Simulation summary

## Cs₂Rb₂TeSSe₄ [Cm, No. 8]
PBE0 results
remark: doubtful: it includes the strain energy of another functional's geometry
excess enthalpy over a mechanical mixture of Cm Rb₄TeSSe₄ and Cm Cs₄TeSSe₄: 4.202 meV/atom